At the learned potential, on a structure that it relaxed and DFT didn't level, the NbSBr (11-20) surface [R3m, no. 160] shows an energy of adsorption of CO from a machine-learning force field (MLFF) at the MLFF-relaxed geometry of -0.88 eV.